[r2SCAN+rVV10] bare Co(0001), MoCl5 adsorbed on a full inhibitor layer of bis(dimethylamino)dimethylsilane (bound by SiMe2(NMe2)2 → SiC6H17N2* + ½ H2; 0.7 per nm²), 1.47 nm² cell (remark: the inhibitors move aside, over an unknown barrier): closest Cl···Co contact, Cl of the molecule to Co of the surface = 2.35 angstrom, closest Mo···Co contact, Mo of the molecule to Co of the surface = 2.43 angstrom, height of the precursor's Mo relative to the undisturbed layer's topmost non-H atom = -2.5 angstrom, net Bader charge of the adsorbed molecule = -1.61 e